reaction Mo(C6H6)* → Mo* + C6H6* on Mo/Si-terminated tetragonal MoSi2(110) by rev-vdW-DF2 -> Mo-C bond length in the transition state (breaking bond) 4.32 angstrom, TS imaginary mode frequency with a frozen slab (absolute value) 54 cm-1, Q_ads^TS (Bader, net) -0.34 e, ZPE correction to the forward barrier -0.01 eV
reaction Mo(PhEt)2* → Mo(PhEt)* + PhEt* on Mo(321) precovered with 5.4 CO per nm², 1.67 nm² cell, PhEt: ethylbenzene by rev-vdW-DF2 -> Mo-C bond length in the transition state (breaking bond) 3.00 angstrom, TS imaginary mode frequency with a frozen slab (absolute value) 97 cm-1, Q_ads^TS (Bader, net) -0.86 e, ZPE correction to the forward barrier 0.01 eV